Within HSE06, Ni7Au in No. 225 (remark: doubtful: the cells may be in different spin or electronic states, so their differences needn't come from the stated change) is found to have a lowest zone-centre optic mode frequency (negative when imaginary) of 108.7 1/cm. TiS in P63/mmc (+3% shear strain between [11-20] and [1-100]) was studied in r²SCAN, where its lowest zone-centre optic mode frequency (negative when imaginary) equals 240.2 1/cm. Within MACE-MPA-0 (machine-learned potential), Ti5Ir4Al in No. 123 is found to have a lowest zone-centre optic mode frequency (negative when imaginary) of 50.02 1/cm. Within r2SCAN+D3(BJ), Cd2BiSbO6 in No. 148 is found to have a lowest zone-centre optic mode frequency (negative when imaginary) of 52.25 1/cm, an average electronic part of the relative permittivity of 4.945, a mean long-wavelength refractive index of 2.224 and a signed birefringence (n_ε − n_ω) of 0.024.